Computed values

Rb2TaBr6 (space group Fm-3m) by PET-MAD-S 1.6 (machine-learned potential) (remark: without LO-TO splitting) => highest optical phonon frequency at Γ 209 cm⁻¹
orthorhombic La₄Au₃Ag (space group Pmm2, no. 25) by DFT (r2SCAN) (remark: without LO-TO splitting) => highest optical phonon frequency at Γ 120 cm⁻¹
rhombohedral CdHgSSe (space group R3m, no. 160) by PET-OMat-S (machine-learned potential) (remark: without LO-TO splitting) => highest optical phonon frequency at Γ 256 cm⁻¹
tetragonal MgSn₄Se₅ (space group I4/m, no. 87) by MACE-MPA-0 (machine-learned potential) (remark: without LO-TO splitting) => highest optical phonon frequency at Γ 183 cm⁻¹